{"compound": "ScPt(110) [Pm-3m]/ZnGa2O4(110) [Fd-3m] contact", "method": "r²SCAN+rVV10 with HSE06 band edges", "remark": "this method failed a lab check: a barrier's change between two metals on one substrate", "electron barrier [eV]": 0.87, "hole barrier [eV]": 3.55}
{"compound": "I4/mcm CuAl2(101) on I-42d AgGaSe2(101)", "method": "r²SCAN+rVV10 with HSE06 band edges", "remark": "this method failed a lab check: a barrier's change between two metals on one substrate", "electron barrier [eV]": 0.12, "hole barrier [eV]": 1.27}
{"compound": "I4/mmm In(101) on C2/m AlNbO4(001)", "method": "r²SCAN+rVV10 with HSE06 band edges", "remark": "this method failed a lab check: a barrier's change between two metals on one substrate", "electron barrier [eV]": 0.36, "hole barrier [eV]": 4.76}
{"compound": "AuGa2 on Ga2AsSb(001)", "method": "r²SCAN with HSE06 band edges", "remark": "this method failed a lab check: a barrier's change between two contacts on one III–V crystal; this method failed a lab check: a barrier's change between two nitrides or other such compounds on Si or Ge", "electron barrier [eV]": 0.27, "hole barrier [eV]": 0.14}
{"compound": "TaB2(10-11) [P6/mmm]/Te(10-10) [P3121] contact", "method": "r²SCAN+rVV10 with HSE06 band edges", "remark": "this method failed a lab check: a barrier's change between two metals on one substrate", "electron barrier [eV]": 0.02, "hole barrier [eV]": 0.39}
{"compound": "Hf0.3Ti0.7O2 deposited on Ge", "method": "r²SCAN with hybrid band edges", "remark": "a learned potential made the glass; this method failed its lab check", "electron barrier [eV]": 1.315, "hole barrier [eV]": 2.983}
{"compound": "PtSn2(111) [Fm-3m]/InSe(0001) [R3m] contact", "method": "r²SCAN+rVV10 with HSE06 band edges", "remark": "this method failed a lab check: a barrier's change between two metals on one substrate", "electron barrier [eV]": -0.10, "hole barrier [eV]": 1.22}
{"compound": "Nb3Ir on β-Ga2O3(001)", "method": "r²SCAN with HSE06 band edges", "remark": "this method failed its lab check", "electron barrier [eV]": 0.06, "hole barrier [eV]": 4.13}